Experimentally, LiI (Fm-3m) has a band gap of 5.9 eV. We ran HSE06@PBE on LiI (Fm-3m) and found that its theoretical energy band gap is 5.27 eV. When Be2CaSb2 (P-3m1) is calculated with DFT-PBEsol, the lowest Γ-point phonon frequency excluding acoustic modes (imaginary reported as negative) is 39.90 1/cm.